1. Ta₃SrO₆ (space group R3m), neutral missing Sr atom, 50-atom cell, from the pure elements: BLYP (remark: doubtful: it includes the strain energy of another functional's geometry) formation enthalpy -3.5 eV